Simulation summary

Formula	Space group	Functional	Energy of formation [eV/atom]
HfZr3O8	#121	SevenNet-0 (machine-learned potential)	-3.39